Calculated properties

Q: What does HSE give for Pb₂SnS₂Te (P3m1) (remark: doubtful: it includes the strain energy of another functional's geometry)?
A: The enthalpy of formation is -0.43 eV/atom.

Q: What does r²SCAN give for CsRbTlInO4 (P2/m)?
A: The enthalpy of formation is -1.38 eV/atom.

Task: estimate the optPBE-vdW result for NaAuBaTe₂ (P2/c).
Answer: enthalpy of formation -1.08 eV/atom

Task: estimate the r²SCAN result for BeInAlTe₄ (I4̄).
Answer: enthalpy of formation -0.50 eV/atom

Q: What does PET-OMAD-S (machine-learned potential) give for Cs₂Mg₂SnTe₄ (C2/m)?
A: The enthalpy of formation is -0.86 eV/atom.

Q: What does MACE-MPA-0 (machine-learned potential) give for LaIrGe2Si (I4mm)?
A: The enthalpy of formation is -0.75 eV/atom.

Task: estimate the optB88-vdW result for CsRbZn₂Bi₂ (P4mm) (remark: doubtful: it includes the strain energy of another functional's geometry).
Answer: enthalpy of formation -0.32 eV/atom

Task: estimate the PET-MAD-S 1.6 (machine-learned potential) result for Sc₂Pd₂ZnAu (Amm2).
Answer: enthalpy of formation -0.80 eV/atom